Compound; Space group; System; Theory; Remark; Largest atomic spin magnetic moment [μB]; experiment
Ba2VO3H; Immm, No. 71; under an applied pressure of 6 GPa; r²SCAN+rVV10; doubtful: the result may have an error that comes from the set-up or the analysis; 1.431; -
GdCuSTe; R-3m, No. 166; -; TASK; -; 6.766; -
NiTaF6; P4/mmm, No. 123; ordered P4/mmm structure with 67% unlike-atom pairs; HSE06 hybrid DFT; -; 1.849; -
W3FeS4; P-1, No. 2; -; HSE12s; -; 3.617; -
MnNF; Pmn21, No. 31; under an applied pressure of 2 GPa; r2SCAN meta-GGA; -; 2.520; -
CuGeF4; C2/c, No. 15; cell parameters taken from MnGeF4; PBE0; -; 0.824; -
Nb2VMn3; P63/mmc, No. 194; parallel spins; WC; doubtful; 0.867; -
Sr4CrFeO6; C2/m, No. 12; uniaxially strained by -0.8% along [001]; GGA-PBEsol; -; 2.326; -
BaVCl6; R-3; spins up-up-down; TASK; -; 1.162; -
Na3CrI6; P-31c, No. 163; -; DFT-LDA; -; 2.861; -
NiO; I4/mmm, No. 139; -; r2SCAN meta-GGA; not the ground state; 1.694; NiO (rock salt, Fm-3m): ordered moment = 2 μB (for Ni)
CsK2Cr3Te6; C2/m, No. 12; spins antiparallel between neighbouring (001) planes; HSE06 hybrid DFT; -; 3.432; -